DFT results

Within r²SCAN, Ag$_3$SO$_4$F in P$\bar{4}$3m is found to have a volume of 14 Å³/atom.